Calculated properties

rev-vdW-DF2//r2SCAN+rVV10 gives the reaction SiH2Cl2 → SiH2Cl* + Cl* (dissociative adsorption) on clean Ir(111) (1.02 nm² simulation cell) (remark: not checked against measurements; other bonds change too) a reaction energy relative to the separated reactants of -2.16 eV.
RPBE//rev-vdW-DF2 gives the decomposition of surface-bound SiH3Cl to surface-bound SiH2Cl and hydrogen adatom on Mo(111) (remark: not checked against measurements) a reaction energy E_rxn, non-interacting separate adsorbates of -1.49 eV.
ωB97M-V//r2SCAN+rVV10 predicts that the reaction N-H* + Ru(dmpd)2 → N-Ru(dmpd)* + Hdmpd (Ru(dmpd)2 = bis(2,4-dimethylpentadienyl)ruthenium) at a full inhibitor layer of acetylacetone (enol) (bound by Hacac + NH2* → C5H7O2* + NH3; 3.4 per nm²), less one molecule per cell, on amorphous Si3N4 surface with 4.3 NH2 nm⁻² and 4.3 NH nm⁻² (1.16 nm² periodic slab model) (remark: not checked against measurements; its edge-sharing tetrahedra may be unusually reactive; one patch of a glass that a learned potential made; the slab has a lower form) has an E(adsorbed products) − E(separated reactants) of 1.77 eV and an overall reaction energy, separated reactants to separated products of 1.73 eV.
RPBE//r2SCAN+rVV10 predicts that the etch step *RuO2F + *F → RuO2F2(g) (the Ru is an adatom, and takes F from the terrace) on Ru(0001) with 1.0×10¹⁴ cm⁻² F adsorbed on the terrace (in-plane supercell area: 1.01 nm2) (remark: not checked against measurements; a structure isn't fully relaxed) has a ΔE_rxn with the product adsorbed in its lowest-energy form found of 0.39 eV and an E_des of the product from its lowest-energy adsorbed state found of 2.85 eV.
rev-vdW-DF2 predicts that the reaction SiI* + H* → HI* + Si* on Ni/Si-terminated NiSi(010) (axes b < a < c) (remark: not checked against measurements) has a reaction energy E_rxn, non-interacting separate adsorbates of 1.43 eV.
RPBE//rev-vdW-DF2 gives the decomposition of surface-bound CCHCHC to surface-bound CCHCC and hydrogen adatom on W(110) (remark: not checked against measurements) a reaction energy E_rxn, non-interacting separate adsorbates of 0.05 eV.
optB88-vdW//rev-vdW-DF2 gives the reaction Rh(CH2CHCH2)* → Rh* + CH2CHCH2* on Si-terminated MnP-type RhSi(011) (axes b < a < c) (remark: this method puts whole depositions too far uphill) a reaction energy E_rxn, non-interacting separate adsorbates of 0.70 eV.
optB88-vdW//r2SCAN+rVV10 predicts that the reaction [I]* + Hf(NMe2)4 → NMe2* + [I]Hf(NMe2)3 (Hf(NMe2)4 = tetrakis(dimethylamido)hafnium) at a full inhibitor layer of iodoethane (bound by EtI → C2H5* + I*; 1.7 per nm²) on OH-terminated amorphous HfO2 (6.7 OH nm⁻²) (1.19 nm² periodic slab model) (remark: not checked against measurements; one patch of a glass that a learned potential made; other bonds change too) has an overall reaction energy, separated reactants to separated products of -0.84 eV.